Computed values

Rh (space group Fm-3m), (111) cleavage through a layer of substitutional V on Rh sites, 4.0 V atoms/nm² (1 per 4 primitive surface cells), charge-neutral supercell, cleaved between atomic layers 2.19 Å apart / r2SCAN+rVV10 on r2SCAN geometries (remark: not checked against measurements; r2SCAN probably overstates the clean faces' magnetism) / rigid ΔW_sep per V atom (doped minus pure crystal) 0.48 eV / maximum traction under rigid separation (estimated at the r2SCAN peak-traction opening) 38.1 GPa / relative change in peak traction compared with the pure crystal, estimated at the r2SCAN peak opening 2.9 %